First-principles data

Task: estimate the DD-RSH-CAM result for NF (space group P-1).
Answer: calculated smallest direct gap 12.64 eV

Q: What does DD-r2SCANH give for scandium sesquisulfide (Sc2S3) (space group Fddd) (P = 0.5 GPa)?
A: The calculated smallest direct gap is 2.249 eV.
Experiment gives Sc2S3 (Fddd) at ambient pressure a band gap of 2.78 eV.

Task: estimate the PBEsol+D3(BJ) result for carbon disulphide (CS2) (space group Pnma) (P = 0.5 GPa).
Answer: calculated smallest direct gap 2.384 eV

Q: What does evGW@r2SCAN give for RbMnSb (space group P4/nmm)?
A: The calculated smallest direct gap is 1.482 eV.

Task: estimate the DD-r2SCANH result for C5H5FBrN (space group P21/m) (at 1.5 GPa).
Answer: calculated smallest direct gap 5.063 eV

Task: estimate the HSE06+D3 result for Sn2PtS6 (space group C2/m).
Answer: calculated smallest direct gap 2.499 eV

Task: estimate the ωB97X result for La2PdZnO6 (space group R-3).
Answer: calculated smallest direct gap 8.142 eV

Q: What does PBE0 give for ordered CdS0.25Te0.75 (space group P-43m)?
A: The calculated smallest direct gap is 1.990 eV.

Task: estimate the GW (G0W0 from r2SCAN) result for Ta3NbO10 (space group Cm) (+0.8% biaxial strain in the (001) plane).
Answer: calculated smallest direct gap 3.174 eV

Q: What does HSE06+D3(BJ) give for TiPt2SSe5 (space group P3m1) (remark: doubtful)?
A: The calculated smallest direct gap is 0.528 eV.

Task: estimate the r²SCAN result for SrO2 (space group C2/c) (+2.25% shear strain between [010] and [001]).
Answer: calculated smallest direct gap 3.851 eV

Q: What does WC give for Sr2CaPBi (space group P4/mmm) (P = 6 GPa) (remark: doubtful: the gap is so narrow that the bands may be crossed or inverted)?
A: The calculated smallest direct gap is 0.029 eV.

Task: estimate the HSE12s result for BaCa2NP (space group P4/mmm) (P = 1.5 GPa).
Answer: calculated smallest direct gap 0.491 eV

Task: estimate the B3LYP result for ScIn3Se4Te2 (space group Cm).
Answer: calculated smallest direct gap 0.833 eV

Q: What does HSE give for Ge6SSe3Te2 (space group P3m1)?
A: The calculated smallest direct gap is 0.902 eV and the hole mass (harmonic mean over directions) is 0.419 m_e.

Task: estimate the revPBE0 result for NiN4H6O4 (space group C2/m) (P = 6 GPa).
Answer: calculated smallest direct gap 4.184 eV and median energy of the optical transitions 10.53 eV